Computed values

Formula & Symmetry & Case & Method & Strain normal to the (0001) plane [%] \\
\hline
ScHf2Fe9 & R-3m & +4.5% biaxial strain in the (0001) plane & DFT (PBEsol) & -3.100 \\